DFT-HSE06 run on NaHg2ScO4 (P2/m, no. 10) finished: computed min. direct gap = 3.82 eV
DFT-r2SCAN run on cubic double perovskite Sr2GaSbO6 finished: electron effective mass = 0.24 m_0
r2SCAN+rVV10 run on NbO2(ClO2) (Cm, no. 8) finished: formation energy per atom = -1.5 eV atom⁻¹
DFT-r2SCAN run on SrGaGe (P-6m2) finished: fraction of incident solar radiation absorbed by a flat surface = 54 %, localized surface plasmon resonance quality factor −ε1/ε2 at 532 nm = 0.00, reflectance at 532 nm = 41 %, visible light transmittance of a film 10 nm thick = 35 %, polarization-dependent reflectance difference (532 nm) = 20 points
DFT-r2SCAN run on LiTi2Mo (Fm-3m) finished: theoretical density = 5.34 g/cm³, formation energy with respect to competing phases = 204 meV per atom, cohesive energy per atom = 4.01 eV atom⁻¹, density of states at the Fermi energy = 0.70 per eV per atom
DFT-r2SCAN run on SbO(PO4) (C2/c, no. 15) finished: high-frequency dielectric constant = 3.05
DFT-r2SCAN run on Zr4IrCu (I422, no. 97) finished: formation energy per atom = -0.4 eV atom⁻¹
DFT-r2SCAN run on HfMoSi (Pnma, no. 62) finished: theoretical density = 10.18 g/cm³, formation energy with respect to competing phases = -63 meV per atom, cohesive energy per atom = 6.29 eV atom⁻¹, density of states at the Fermi energy = 0.38 per eV per atom